DFT results

Hf5Si3 [P63/mcm], compare: mixture | RPBE against the same mixture relaxed again | ΔE_RPBE vs. competing-phase mixture 35 meV per atom